Computed values

Compound & Space group & Functional & Average distance from Ba to its 7 nearest neighbors [angstrom] \\
\hline
Ba$_2$SbVO$_6$ & Pm, monoclinic & DFT (PBEsol) & 2.721 \\